Computed values

compound & symmetry & case & functional & theoretical lowest direct band-gap energy E$_{dir}$ [eV] & experiment \\
\hline
wurtzite LiBr & - & -1.5% uniaxial strain along [1-100] & GW (G0W0@PBE) & 7.386 & unstrained LiBr (NaCl structure, Fm-3m): band gap = 7.6 eV \\
TiO2 & P3221 & -1.2% biaxial strain in the (11-20) plane & hybrid DFT (HSE06) & 5.214 & unstrained TiO2 (anatase, I41/amd): smallest direct gap = 3.5 eV \\
SnC & P6$_{3}$mc, No. 186 & -2.4% uniaxial strain along [1-100] & rSCAN & 1.101 & - \\
SnCSi2O8 & Pmmm & - & vdW-DF-cx & 0.172 & - \\
Ba$_{2}$SeS & P4/mmm, No. 123 & +1.2% biaxial strain in the (001) plane & GW (G0W0@LDA) & 3.144 & - \\
Rb2GeSe3 & C2/m & +3% biaxial strain in the (001) plane, other dimensions held & DFT (PBE) & 1.641 & - \\
orthorhombic CaCl$_{2}$ & Pnnm, No. 58 & -2.4% biaxial strain in the (010) plane & DFT-LDA & 5.124 & unstrained CaCl2 (Pnnm): band gap = 10.5 eV (single crystal, XPS and quantum yield) \\
GaAlB$_{2}$N$_{4}$ & Cm, No. 8 & - & PBE0@PBE & 6.085 & - \\
La$_{4}$LuSc$_{3}$O$_{12}$ & P$\bar{1}$, No. 2 & +2% uniaxial strain along [001], other dimensions held & vdW-DF2 & 3.834 & - \\
InGaAl₂P₄ & P-4m2 & - & PBE0@PBE & 3.070 & - \\
4H-SiC & P6$_{3}$mc, No. 186 & +1% biaxial strain in the (0001) plane & DFT (PBEsol) & 3.260 & unstrained SiC (cubic, F-43m): smallest direct gap = 6.0 eV (300 K) \\
Y$_{6}$WO$_{12}$ & R$\bar{3}$, No. 148 & - & DFT (PBEsol) & 3.158 & - \\